First-principles data

Within GW (G0W0 from PBE), tetragonal PbTiO3 in P4mm (-0.8% biaxial strain in the (001) plane) is found to have a calculated lowest direct band-gap energy E_dir of 4.237 eV.